Calculated properties

When a neutral vacant zinc site (Va_Zn) in ZnFeSn2O6 (space group P1) (Zn-rich) is calculated with r2SCAN+U, the change in net magnetic moment is 2 Bohr magnetons. When Sc3Ag4(110) surface (space group I4/mmm) (Sc3Ag4 termination above Sc3Ag4) is calculated with DFT-r2SCAN, the atom-projected moment m of the Sc atoms closest to the surface is 0.13 Bohr magnetons.